amorphous Si₃N₄ film surface with NH₂ and NH site densities of 4.3 and 4.3 nm⁻², respectively, reaction N-H* + MoO2Cl2 → N-MoO2Cl* + HCl at a full inhibitor layer of CF3C2H4SH (bound by CF3C2H4SH + NH2* → C3H4SF3* + NH3; 3.4 per nm²), slab cell with a surface area of 1.16 nm² by optB88-vdW//r²SCAN+rVV10 (remark: not checked against measurements; its edge-sharing tetrahedra may be unusually reactive; one patch of a glass that a learned potential made; the separated products may be too high; the slab has a lower form) → reaction energy (from the separated reactants to the separated products) 0.89 eV
Au ad-cluster of 2 atoms on Pt(111), lowest-energy geometry found, no chemical reaction with the support by GGA-PBEsol (remark: the same calculation in r2SCAN+rVV10 missed its lab check) → binding energy per atom against isolated adatoms (positive if bound) 0.11 eV, energy to detach one atom as an isolated adatom 0.21 eV, energy per atom relative to the bulk metal 0.40 eV, binding energy per atom against free atoms (positive if bound) 3.33 eV
CF4 adsorbed on bare GaN(10-10), coverage 1.01 per nm², intact by r²SCAN+rVV10 → net Bader charge on the adsorbate -0.03 e, vacuum level shift on adsorption -0.23 eV
monoclinic HfZrO₄ [Pc], V_O–V_O pair, polar orthorhombic phase, Hf and Zr in alternate (001) planes, charge 0, on the O site with 2 Hf at 2.12 to 2.24 Å and 2 Zr at 2.15 to 2.26 Å, atom: Zr with 5 O at 2.03 to 2.24 Å, 2.1 Å from the defect by r²SCAN (remark: the vacancy's electrons may be shared out unevenly) → Bader charge of Zr (ground state) 1.87 e, change in the Bader charge of Zr (from the perfect crystal) -0.80 e
an isolated pair of neutral Al and Se atoms, lowest electronic state found, relative to the separate atoms by scalar-relativistic Hartree-Fock (remark: not checked against measurements; the basis may hold a barely bound electron too tightly) → interaction energy (0.6 Å apart) 525.2 eV
wz-AlN:Ga,Lu with 8.33% Ga and 8.33% Lu as percentages of all cation sites, zero external stress, random alloy modelled by one Al₄₀Ga₄Lu₄N₄₈ SQS by HSE (remark: this method missed its lab check) → calculated band gap (counting any defect levels) 4.96 eV
amorphous phase of In-Ga-Zn-O with 4:2:3 cation stoichiometry, Zn atom (bonded to 4 O; 3.42 Å from the defect) at interstitial H (charge -1; as H on metal; nearest metals In at 1.8 Å, Zn at 2.3 Å, In at 2.8 Å, Zn at 3.0 Å and Zn at 3.1 Å) by r²SCAN (remark: such values missed their lab check; a learned potential made the glass; usually not the lowest form at this charge) → quadrupole coupling C_Q of ⁶⁷Zn 27.9 MHz, field-gradient asymmetry η 0.27
a-Al₂O₃ with F coverage of 7.2 nm⁻², C atom (in CH3; bonded to 3 H, and to Al of the surface) of reacted AlMe3 (split into C2H6Al (on F) and CH3 (on Al)), adsorption density 0.90 nm⁻² by r²SCAN ΔSCF on r²SCAN+rVV10 geometries (remark: its lab check passed, but had no case like this; one small patch, and a learned potential made the glass; the surface is metastable, as it has a lower form; other products may be lower) → core-level C 1s binding energy (from the vacuum level of the adsorbate-free surface, calibrated to one measured line) 289.81 eV
gas-phase reaction RhCp(C2H4)(CO) → RhCp(CO) + C2H4 by a collision-limit estimate on r²SCAN-D4//PBE0-D3(BJ) (remark: not checked against measurements; the program warned about an electronic state; a ground state's spin is unsure) → log10 of an upper bound on the high-pressure rate constant in s⁻¹ (200 °C) -4.5, log10 of an upper bound on the high-pressure rate constant in s⁻¹ (300 °C) -0.5, log10 of an upper bound on the high-pressure rate constant in s⁻¹ (400 °C) 2.3
Si in place of Ni at the Σ = 7 (321) symmetric tilt grain boundary (tilt axis [1̄11]) in CsCl-type NiAl, solute coverage of one atom per 0.92 nm² by r²SCAN (remark: not checked against measurements) → Rice-Wang change in the work of separation per solute atom (negative if embrittling) (solute at its most stable site on either fracture surface) -0.54 eV, change in the work of separation per area (solute at its most stable site on either fracture surface) -0.09 J/m², free-surface segregation energy from a substitutional site in bulk NiAl (negative if bound) (solute at its most stable site on either fracture surface) -1.87 eV
low-density a-InGaZnO₄ (ρ = 4.75 g/cm³), In atom (bonded to 5 O; 3.56 Å from the defect) at an O vacancy (charge 0; the missing O was bonded to 2 In and 1 Zn; nearest metals In at 1.8 Å, Zn at 2.2 Å, In at 2.5 Å, Ga at 3.3 Å and In at 3.6 Å) by r²SCAN (remark: not checked against measurements; a learned potential made the glass; includes a lasting rearrangement of the glass; with the core hole its sign may differ) → initial-state In 1s binding-energy shift (relative to its element's mean in the defect-free film) 0.33 eV, initial-state In 1s binding-energy shift (relative to the same atom without the defect) 0.18 eV
grain boundary diffusion of In along the Σ5 (210)[001] symmetric tilt grain boundary in fcc Cu by RPBE (remark: the same calculation in r2SCAN missed its lab check) → migration barrier of the In interstitial or interstitialcy (along [001]) 1.07 eV, migration barrier of the In interstitial or interstitialcy (along [1-20]) 1.07 eV
insertion BBr₃(g) + SiCl₂(g) → BBr₂SiBrCl₂(g) by transition-state theory with Eckart tunneling on CCSD(T)//ωB97X-D3(BJ) (remark: the same calculation in ωB97M-V missed its lab check on rates; overstated, as the saddle lies below the reactants; may be far slower at low pressure; its basis overbinds saddles with such heavy atoms, so the barrier is probably too low) → log10 of the rate constant in cm³ molecule⁻¹ s⁻¹ (100 °C, high-pressure limit) -14.6, log10 of the rate constant in cm³ molecule⁻¹ s⁻¹ (200 °C, high-pressure limit) -14.6, log10 of the rate constant in cm³ molecule⁻¹ s⁻¹ (300 °C, high-pressure limit) -14.6, log10 of the rate constant in cm³ molecule⁻¹ s⁻¹ (400 °C, high-pressure limit) -14.5
a single W adatom on Ir(111) by transition-state theory on PBEsol with r²SCAN+rVV10's prefactor (remark: the same calculation in r2SCAN+rVV10 missed its lab check on barriers) → rate per path of hopping in the easiest direction (25 °C) 9.6 s⁻¹, rate per path of hopping in the easiest direction (100 °C) 2000 s⁻¹, rate per path of hopping in the easiest direction (250 °C) 840000 s⁻¹, rate per path of hopping in the easiest direction (400 °C) 2.4e+07 s⁻¹
the gas-phase dissociative electron attachment e⁻ + Se(OMe)2 → Se(OMe)⁻ + OCH3 by B2GP-PLYP-D3(BJ)//ωB97X-D3(BJ) (remark: not checked against measurements) → thermochemical threshold energy at 0 K 0.63 eV
bare monoclinic HfO2(-111), etch step *Hf + *OH + HBr(g) → *Hf-Br + H2O(g) (HBr turning OH into H2O; once the site has reacted with 1 HBr), 1.31 nm² cell by HSE06-D3(BJ)//r²SCAN+rVV10 (remark: not checked against measurements; other bonds change too) → overall barrier (largest rise from any state to a later one, desorption included) 0.63 eV